1. amorphous ZrF₄, reaction Zr(CH3)3* + F* + Al(CH3)3(g) → Zr(CH3)4* + AlF(CH3)2(g) at a top Zr atom (originally bonded to 6 F), 1.39 nm² slab cell: rev-vdW-DF2//r²SCAN+rVV10 (remark: not checked against measurements; one site of one small amorphous model) reaction energy of the ligand's uptake 1.40 eV
2. (101̄4) MnCl₂, reaction Mn(PEt3)* + PEt3(g) → Mn(PEt3)2* at a top Mn atom (originally bonded to 5 Cl), 1.58 nm² slab cell: r²SCAN+rVV10 (remark: not checked against measurements; a state may be metastable) reaction energy of the ligand's uptake -0.46 eV
3. (110) CuCl, reaction Cu* + THF(g) → Cu(THF)* at a top Cu atom (originally bonded to 3 Cl), 1.60 nm² slab cell: RPBE//r²SCAN+rVV10 (remark: not checked against measurements; the whole slab distorted, so it may not be the real surface) reaction energy of the ligand's uptake 0.31 eV
4. amorphous Al₂O₃ at zero adsorbate coverage, reaction AlCl3(CO)* + CO(g) → AlCl3(CO)2* at a top Al atom (originally bonded to 3 O), 1.11 nm² slab cell: RPBE//r²SCAN+rVV10 (remark: not checked against measurements; a state may be metastable; one patch of a glass that a learned potential made) reaction energy of the ligand's uptake 0.27 eV